First-principles data

According to r2SCAN+SOC, Sc substituting for Ti in TiV5Pd2 [P-4m2] (1 in 4) has a substitutional energy of 0.7 eV.
According to HSE06, a substitutional Si impurity at the As site in Cu2HfAs2 [P-3m1] (site fraction 1/18) has a substitutional energy of 0.7 eV.
At the r2SCAN level, B substituting for C (site 2 of 5) in Zr2Ta2MoC5 [Imm2] (1 in 15) shows a substitutional energy of 0.1 eV.
According to PBEsol, Cd substituting for In (site 2 of 3) in Ag3CuIn4Te8 [P-4] (1 in 8) has a substitutional energy of 0.2 eV.